Computed values

Within optB88-vdW, the neutral Sn self-interstitial in wurtzite SnC (P63mc) (36-atom cell, C-rich growth conditions) (remark: doubtful: it includes the strain energy of another functional's geometry) is found to have an energy of formation of 7.25 eV.
Within PBE, a neutral Ni vacancy defect in NiHfO3 (R-3) (40-atom supercell, referenced to the pure elements) is found to have an energy of formation of 2.02 eV.
A neutral Zn vacancy in ZnMn2Se4 (I41/amd) (28-atom cell, from the pure elements) was studied in MACE-MPA-0 (machine-learned potential), where its energy of formation equals 0.88 eV.
A neutral Te-on-Pb antisite in PbZnSeTe (R3m) (28-atom cell, from the pure elements) was studied in PET-MAD-S 1.6+D3(BJ) (machine-learned potential), where its energy of formation equals 1.63 eV.
Within PBE, a neutral Ti-on-Co antisite in TiNbCo4 (F-43m) (24-atom cell, from the pure elements) is found to have an energy of formation of 0.00 eV.
A neutral Te vacancy (site 2 of 4) in Zn3STe2 (P3m1) (36-atom cell, from the pure elements) was studied in PBEsol, where its energy of formation equals 2.93 eV.
Within PET-OMat-S (machine-learned potential), a neutral Ni-on-B antisite defect in LaNi2B2C (I4/mmm) (30-atom supercell, referenced to the pure elements) is found to have an energy of formation of 1.77 eV.
A neutral Co-on-Si antisite defect in CoZnSiO4 (Imma) (28-atom supercell, referenced to the pure elements) was studied in PBEsol, where its energy of formation equals 4.24 eV.
Within r2SCAN+D3(BJ), a neutral Ca vacancy defect (6-fold site) in Ca3BAsO3 (P63/mmc) (48-atom supercell, referenced to the pure elements) (remark: doubtful: it includes the strain energy of another functional's geometry) is found to have an energy of formation of 6.28 eV.
Within PBE, a neutral Co vacancy defect (4-fold site) in Co3O4 (I41/amd) (28-atom cell, Co-rich growth conditions) (remark: doubtful: the cells may be in different spin or electronic states, so their differences needn't come from the stated change) is found to have an energy of formation of -1.57 eV.
A neutral Si vacancy defect (next to 4 Si) in GeSi7 (P-43m) (32-atom cell, Ge-rich growth conditions) was studied in PBE, where its energy of formation equals 3.46 eV.
Within MACE-MPA-0 (machine-learned potential), the neutral O self-interstitial in Ca3SiO (Imma) (30-atom supercell, referenced to the pure elements) is found to have an energy of formation of -4.38 eV.
The neutral O self-interstitial in spinel NiCr2O4 (Fd-3m) (28-atom supercell, referenced to the pure elements) was studied in PBEsol, where its energy of formation equals 0.48 eV.
A neutral K vacancy defect in KAuF4 (I4/mcm) (24-atom supercell, referenced to the pure elements) was studied in PBE+D3(BJ) (remark: doubtful: it includes the strain energy of another functional's geometry), where its energy of formation equals 6.66 eV.
A neutral Te vacancy defect (site 1 of 2) in Mo4S3Se3Te2 (Pm) (24-atom supercell, referenced to the pure elements) was studied in MACE-MPA-0+D3(BJ) (machine-learned potential), where its energy of formation equals 1.73 eV.
Within PBEsol, a neutral Al-on-Ga antisite defect in GaAl5N6 (P3m1) (48-atom supercell, referenced to the pure elements) is found to have an energy of formation of -1.80 eV.
A neutral Lu vacancy defect in LuSi2 (P6/mmm) (36-atom cell, Si-rich growth conditions) was studied in optB88-vdW (remark: doubtful: it includes the strain energy of another functional's geometry), where its energy of formation equals 1.36 eV.
A neutral Na-on-Br antisite defect in Na2ClBr (R-3m) (28-atom supercell, referenced to the pure elements) was studied in PBE (remark: doubtful: it includes the strain energy of another functional's geometry), where its energy of formation equals 5.30 eV.
Within r2SCAN, a neutral Ga-on-Al antisite defect (site 1 of 2) in GaAl4Sb5 (Imm2) (30-atom supercell, referenced to the pure elements) is found to have an energy of formation of 0.06 eV.
A neutral Co vacancy defect in CoCu (R-3m) (32-atom cell, Co-rich growth conditions) was studied in PBEsol, where its energy of formation equals 1.44 eV.
Within PBE+D4, a neutral Cu interstitial in Ga2TeSe (P3m1) (48-atom cell, from the pure elements) (remark: doubtful: it includes the strain energy of another functional's geometry) is found to have an energy of formation of 1.36 eV.
Within PBEsol, a neutral P vacancy defect in B6P (R-3m) (28-atom cell, P-rich growth conditions) (remark: doubtful: it includes the strain energy of another functional's geometry) is found to have an energy of formation of 6.59 eV.
Within MS2, a neutral Mg-on-Sn antisite defect in MgSnN2 (R3m) (28-atom supercell, referenced to the pure elements) is found to have an energy of formation of 0.47 eV.
Within SevenNet-l3i5 (machine-learned potential), a neutral Zn vacancy defect (site 1 of 2) in 4H-ZnS (32-atom cell, Zn-rich growth conditions) is found to have an energy of formation of 3.79 eV.